| Compound | Case | Functional | Remark | Segregation energy from a substitutional site in bulk RuAl (negative if bound) (most stable site) [eV] |
|---|---|---|---|---|
| Ag_Al at the Σ5 (310)[001] STGB of CsCl-type RuAl | one solute atom per 0.84 nm² | GGA-PBEsol | not checked against measurements | -1.58 |